{"compound": "Al3PtTa2", "space_group": "P63/mmc", "system": "fixed Ta2NiAl3 cell", "method": "r2SCAN+rVV10", "DOS within ~0.4 eV of EF [states/eV per atom]": 0.326}
{"compound": "PdSrAs", "space_group": "I41md", "method": "hybrid DFT (HSE06)", "DOS within ~0.4 eV of EF [states/eV per atom]": 0.354}